We ran MACE-MPA-0 (machine-learned potential) on ZrPCl (space group P$\bar{4}$m2) and found that its frequency of the lowest Γ-point optical mode (negative values denote imaginary frequencies) is -67.36 1/cm.

We ran RPBE on zinc monoxide (ZnO) (space group P4$_2$/mnm) and found that its frequency of the lowest Γ-point optical mode (negative values denote imaginary frequencies) is 58.54 1/cm.

When ZnHgCdSe$_3$ (space group P3m1) is calculated with MACE-MPA-0 (machine-learned potential), the frequency of the lowest Γ-point optical mode (negative values denote imaginary frequencies) is 24.01 1/cm.

We ran EAM (force field) on 2H-gold (+1% biaxial strain in (11$\bar{2}$0), no Poisson relaxation) and found that its frequency of the lowest Γ-point optical mode (negative values denote imaginary frequencies) is 53.43 1/cm.

When titanium orthosilicate (TiSiO$_4$) (space group P2) (uniaxial [001] strain of -3%) is calculated with SevenNet-l3i5 (machine-learned potential), the frequency of the lowest Γ-point optical mode (negative values denote imaginary frequencies) is 17.99 1/cm.

We ran DFT (PBE) on Al$_3$Co (space group Pm$\bar{3}$m) (uniaxial [111] strain of -3%) and found that its frequency of the lowest Γ-point optical mode (negative values denote imaginary frequencies) is 123.7 1/cm.

When In2GaAlO6 (space group Cm) is calculated with DFT (PBEsol), the frequency of the lowest Γ-point optical mode (negative values denote imaginary frequencies) is 68.98 1/cm, the direction-averaged optical dielectric constant is 4.387 and the polarization-averaged long-wavelength refractive index is 2.094.

When wolframite-type gallium orthotantalate is calculated with DFT (PBEsol), the frequency of the lowest Γ-point optical mode (negative values denote imaginary frequencies) is 115.0 1/cm, the direction-averaged optical dielectric constant is 5.075 and the polarization-averaged long-wavelength refractive index is 2.253.

We ran DFT-LDA on CuNaSe (space group P4/nmm) (uniaxial ε_[110] = +2%, ε$_⊥$ = 0) and found that its frequency of the lowest Γ-point optical mode (negative values denote imaginary frequencies) is 50.35 1/cm.

When NiCo$_2$RuSi$_8$ (space group Cmmm) is calculated with GFN1-xTB (tight binding) (remark: doubtful: it relaxed to a cell whose proportions differ from the given one's by over 8%), the frequency of the lowest Γ-point optical mode (negative values denote imaginary frequencies) is 47.03 1/cm.

We ran PET-MAD-S 1.6 (machine-learned potential) on Ga$_6$W$_2$Nb (space group C222) and found that its frequency of the lowest Γ-point optical mode (negative values denote imaginary frequencies) is -30.65 1/cm.

When PbMgCSe (space group R3m) is calculated with DFT-LDA, the frequency of the lowest Γ-point optical mode (negative values denote imaginary frequencies) is 75.42 1/cm.